DFT results

compound  system  method  remark  ⁶⁷Zn quadrupole coupling C_Q (eQV_zz/h) [MHz]  η_Q
low-density non-crystalline InGaZnO4 (mass density 5.24 g/cm³)  Zn atom (bonded to 4 O at 1.93 to 2.03 Å), defect-free, quenched sample 8  r2SCAN  such values missed their lab check; a learned potential made the glass  15.9  0.43